First-principles data

TiN(100) (bare) versus OH-terminated a-SiO₂ at 4.1 per nm², initial uptake of RuO4 with no inhibitor, precursor supplied at 10 Pa by transition-state theory on optB88-vdW//r²SCAN+rVV10 (no better than guessing on published processes) (remark: r2SCAN+rVV10 missed its lab check on sticking probabilities; first steps on ideal surfaces, not a film's selectivity; one patch of a glass that a learned potential made; the limits are for a further step that takes 1 s or no time; the slab has a lower form; this approach missed its lab check on selectivity; uptake on TiN(100) may be too high) -> lower-bound log₁₀ uptake-rate ratio, TiN(100)/SiO₂, at 150 °C 10.1, lower-bound log₁₀ uptake-rate ratio, TiN(100)/SiO₂, at 250 °C 9.0, lower-bound log₁₀ uptake-rate ratio, TiN(100)/SiO₂, at 350 °C 8.2, upper bound on log10(r_TiN(100)/r_SiO₂) at 150 °C 22.2, upper bound on log10(r_TiN(100)/r_SiO₂) at 250 °C 21.1, upper bound on log10(r_TiN(100)/r_SiO₂) at 350 °C 20.3